First-principles data

LiRh2Al (space group Fm-3m) / GAM / lowest optical phonon frequency at Γ (imaginary shown as negative): 189.2 cm-1
TiHg2Cu3 (space group P-3m1) / PET-OMat-S (machine-learned potential) (remark: without LO-TO splitting) / highest Γ-point phonon frequency: 191 cm-1
delta-TiCu (space group P4/mmm) / hybrid DFT (HSE06) (remark: doubtful: the cells may be in different spin or electronic states, so their differences needn't come from the stated change) / mean density of states in a window of roughly ±0.4 eV centred on EF: 0.924 states/eV per atom
WMn2Pt (space group P4/mmm), +0.8% uniaxial strain along [110] / DFT (LDA) / magnetic moment: 0.36 μB per atom
ZnCdAl2Ga2O8 (space group C2/m) / hybrid DFT (HSE06) / highest Γ-point phonon frequency of the simulation cell: 731.8 cm-1 / E_mix (ref. ZnCdGa4O8 and ZnCdAl4O8, both C2/m): 18.26 meV atom⁻¹
Pb7SnTe8 (space group P4/mmm) / rVV10 (remark: doubtful: it includes the strain energy of another functional's geometry) / enthalpy of formation: -0.38 eV/atom
Zr2Nb (space group Cmcm) / DFT-PBEsol / average volume per atom: 20.4 Å³ per atom
MgCdZn3S5 (space group R3m), +1% biaxial strain in the (0001) plane / DFT-PBEsol / calculated bandgap energy: 1.72 eV
Eu2PdPtGe6 (space group Amm2) / DFT-PBEsol / ρ_calc: 8.819 g/cc / mean nearest-neighbour (NN) spacing: 2.609 angstrom / cell parameter a: 6.270 angstrom / b: 6.281 angstrom / unit-cell parameter c: 9.957 angstrom / average nearest-neighbor distance at the 17-coordinate Eu site: 3.362 angstrom
TiPt6Pd (space group P4/mmm) / DFT-PBEsol / lowest optical phonon frequency at Γ (imaginary shown as negative): 88.04 cm-1
LuTaN2O (space group Ima2) / DFT (r2SCAN) / static dielectric constant κ: 127.8
Ni5Pd (space group R32) / EAM (force field) / lowest optical phonon frequency at Γ (imaginary shown as negative): 113.6 cm-1
NaPbH (space group P21/m) / AM05 (remark: without LO-TO splitting) / highest Γ-point phonon frequency: 1156 cm-1
Rb2YGaBr6 (space group R-3) / DFT (r2SCAN) / average volume per atom: 37.1 Å³ per atom
ordered GaP0.2Sb0.8 (space group R3m) / DFT-PBEsol (remark: without LO-TO splitting) / highest Γ-point phonon frequency: 338 cm-1
Pb4SSeTe2 (space group R3m) / MACE-MPA-0 (machine-learned potential) / enthalpy of formation: -0.48 eV/atom
AgInSn (space group P42/mmc) / DFT (r2SCAN) / ρ0 × λ (∥ c): 11.72 10⁻¹⁶ Ω m²
Li4SrBi2 (space group R-3m) / PET-OMAD-S (machine-learned potential) / average volume per atom: 23.8 Å³ per atom
AgIn2Au (space group I4mm) / DFT-PBEsol / ωp ∥ c: 7.081 eV / ρ0λ averaged over transport directions: 11.24 10⁻¹⁶ Ω m² / resistivity–mean free path product in the basal plane: 10.86 10⁻¹⁶ Ω m² / ρ0 × λ (∥ c): 12.09 10⁻¹⁶ Ω m² / VRH Poisson's ratio: 0.401 / polycrystalline longitudinal sound velocity: 2.889 km s⁻¹
NbTa2C2 (space group R-3m) / DFT (LDA) / average volume per atom: 12.3 Å³ per atom
GaAl4SbAs4 (space group Imm2), at 6 GPa / GFN1-xTB (tight binding) / lowest optical phonon frequency at Γ (imaginary shown as negative): -42.91 cm-1
CsInBr2 (space group R-3m), +2.25% biaxial strain in the (0001) plane, other dimensions held / DFT-PBEsol / energy difference ΔE with respect to the unstrained lattice: 4.239 meV atom⁻¹ / average of the two in-plane principal stresses (tension taken as positive): 0.716 GPa
K2PdClBr3 (space group Amm2) / DFT (r2SCAN) / enthalpy of formation: -1.49 eV/atom
La2ZnAl3 (space group R-3m) / SCAN+rVV10 / enthalpy of formation: -0.52 eV/atom
Zn7S2Te5 (space group R3m) / DFT (LDA) / average volume per atom: 24.8 Å³ per atom
InAl2N3 (space group Imm2) / DFT (r2SCAN) / average volume per atom: 11.9 Å³ per atom
Ni3In2Sn (space group R32) / SevenNet-l3i5 (machine-learned potential) / average volume per atom: 17.7 Å³ per atom
MgTaRuIr (space group F-43m) / DFT (r2SCAN) / polycrystalline longitudinal sound velocity: 5.478 km s⁻¹ / S-wave velocity of the polycrystalline material: 3.103 km s⁻¹ / elastic Debye temperature θD: 415.0 K
ZnSiO3 (space group C2/m) / DFT (r2SCAN) / ρ_calc: 4.978 g/cc / mean nearest-neighbour (NN) spacing: 1.758 angstrom / cell parameter a: 12.15 angstrom / b: 2.812 angstrom / unit-cell parameter c: 5.738 angstrom / angle β between the conventional lattice vectors a and c: 105.6 °; vs measured: ZnSiO3 (amorphous): density 3.86 g/cm³ (glass)
Ba3Sr3B2P2O6 (space group P-6m2) / DFT (r2SCAN) / ⟨ε∞⟩: 4.567 / polarization-averaged long-wavelength refractive index: 2.137 / signed birefringence (nε − nω): -0.056
LiVF6 (space group C2/m), +2.4% uniaxial strain along [001] / DFT (r2SCAN) (remark: doubtful: two programs disagree under PBEsol) / cell parameter a: 9.063 angstrom / b: 5.316 angstrom / unit-cell parameter c: 5.284 angstrom / average transverse strain: -0.107 %
Ca2CdZnTe4 (space group I-4) / r²SCAN+D4 / hole effective mass mh* harmonically averaged over directions: 0.858 m₀